GePb2C2 (space group R3m) by LDA => DOS near E_F (about ±0.2 eV) 0.281 states/eV per atom
Au5CuSn2 (space group Pmm2) by PBEsol => DOS near E_F (about ±0.2 eV) 0.290 states/eV per atom
Mo2Rh3 (space group P-3m1), under 15 GPa pressure by PBE => DOS near E_F (about ±0.2 eV) 1.202 states/eV per atom
Ba3Al2Si2 (space group Immm) by r²SCAN => DOS near E_F (about ±0.2 eV) 0.408 states/eV per atom
rutile VO2 by PBEsol => DOS near E_F (about ±0.2 eV) 0.507 states/eV per atom, spin polarization near the Fermi level 82.87 %, maximum atom-resolved spin moment 1.016 μB
CoNiGeSi (space group P21/m), (001) plane strained biaxially by -1.5% by LDA (remark: doubtful: the average over energy may be far from the value at the Fermi level itself, and can even change the other way) => DOS near E_F (about ±0.2 eV) 0.387 states/eV per atom
Sr2TiMoO6 (space group Fm-3m), on the lattice of Sr2MnMoO6 by r²SCAN => DOS near E_F (about ±0.2 eV) 0.342 states/eV per atom
Sn2S2SeTe (space group P3m1), +3.38% shear, axes [11-20] and [1-100] by SCAN => DOS near E_F (about ±0.2 eV) 0.213 states/eV per atom
CaBAs (space group C2/m), -2.4% biaxial strain in the (001) plane by PBEsol => DOS near E_F (about ±0.2 eV) 0.712 states/eV per atom, strain energy per atom 7.156 meV per atom, ⟨σ_∥⟩ (tension positive) -2.168 GPa
ScNbP2Cl2 (space group P-6m2) by MS2 => DOS near E_F (about ±0.2 eV) 0.560 states/eV per atom
BiAlPAs (space group P3m1), same cell size and shape as InAlPAs by PBE => DOS near E_F (about ±0.2 eV) 0.215 states/eV per atom, average Fermi velocity 6.345 10⁵ m/s
TiMoN2 (space group R-3m) by r²SCAN => DOS near E_F (about ±0.2 eV) 0.511 states/eV per atom, average Fermi velocity 5.495 10⁵ m/s
In3SbTe6 (space group R3m), same cell size and shape as Bi3SbTe6 by PBE+D3(BJ) (remark: doubtful) => DOS near E_F (about ±0.2 eV) 0.263 states/eV per atom
Co3NiGeSi3 (space group R3), (0001) plane strained biaxially by +2% by revPBE => DOS near E_F (about ±0.2 eV) 0.396 states/eV per atom
LaB6 (space group Pm-3m), +3% shear, axes [110] and [001] by rev-vdW-DF2 => DOS near E_F (about ±0.2 eV) 0.138 states/eV per atom, strain energy per atom 2.776 meV per atom, τ 2.828 GPa
FePtNi2 (space group Pmma) by PBEsol => DOS near E_F (about ±0.2 eV) 0.802 states/eV per atom, spin polarization near the Fermi level -56.59 %, maximum atom-resolved spin moment 2.966 μB